- PbZrO3 (P4mm), on the lattice of PbTiO3: WC lowest optical phonon at the zone centre (negative if imaginary) 70.09 cm⁻¹
- Ba2ZnSO6 (No. 225): GGA-PBE lowest optical phonon at the zone centre (negative if imaginary) -71.96 cm⁻¹